First-principles data

| formula | space group | system | method | remark | result |
|---|---|---|---|---|---|
| WMo3N4 | P-3m1, #164 | bismuth incorporated on the molybdenum sublattice (BiMo) (site 1 of 2), 16.7% Bi | PBE | - | density of states within about 0.4 eV of the Fermi level 0.398 states/eV per atom |
| Ga3AlN3P | P3m1 | - | PBE | - | density of states within about 0.4 eV of the Fermi level 0.062 states/eV per atom |
| φ-AgIn2 | I4/mcm, #140 | neutral native indium interstitial (In_i), 24-atom cell | PBE | - | density of states within about 0.4 eV of the Fermi level 0.369 states/eV per atom |
| C11b WSi2 | - | neutral oxygen at an interstitial site (O_i), 27-atom cell | r²SCAN | - | density of states within about 0.4 eV of the Fermi level 0.160 states/eV per atom |
| PdPt3Ge4 | Pm, #6 | - | PBEsol | - | density of states within about 0.4 eV of the Fermi level 0.271 states/eV per atom; energy of mixing from PtGe and PdGe in the Pnma structure -7.784 meV/atom |
| wilkmanite (Ni3Se4) | C2/m, #12 | - | LDA | - | density of states within about 0.4 eV of the Fermi level 0.629 states/eV per atom |
| Pt3Ni5Si4 | P3m1, #156 | bismuth incorporated on the silicon sublattice (BiSi) (next to 8 Ni and 3 Pt), 25% Bi | LDA | - | density of states within about 0.4 eV of the Fermi level 0.448 states/eV per atom |
| Li2CdPd | Fm-3m, #225 | neutral vacancy on the lithium sublattice (VLi), 32-atom cell | PW91 | - | density of states within about 0.4 eV of the Fermi level 0.316 states/eV per atom |
| Mg6LuSc | P-6m2 | - | revPBE | - | density of states within about 0.4 eV of the Fermi level 0.748 states/eV per atom |
| TiMoS4 | P-6m2, #187 | neutral antisite sulfur on the molybdenum sublattice (SMo), 24-atom cell | PBE+D3(BJ) | - | density of states within about 0.4 eV of the Fermi level 0.379 states/eV per atom |
| Hf2CN | P4/mmm | - | PBEsol | - | density of states within about 0.4 eV of the Fermi level 0.211 states/eV per atom |
| Ta3B2 | P4/mbm, #127 | neutral vacancy on the boron sublattice (VB), 30-atom cell | LDA | - | density of states within about 0.4 eV of the Fermi level 0.369 states/eV per atom |
| GeSb2Te4 | R-3m, #166 | lithium incorporated on the germanium sublattice (LiGe), 1 in 4 | r²SCAN | - | density of states within about 0.4 eV of the Fermi level 0.413 states/eV per atom |
| Ba2BiSbS6 | C2/m, #12 | - | vdW-DF-cx | - | density of states within about 0.4 eV of the Fermi level 0.290 states/eV per atom |
| face-centered cubic Pd | - | - | PW91 | doubtful | density of states within about 0.4 eV of the Fermi level 1.570 states/eV per atom |
| fluorite-type PtAl2 | - | - | optB88-vdW | - | density of states within about 0.4 eV of the Fermi level 0.397 states/eV per atom |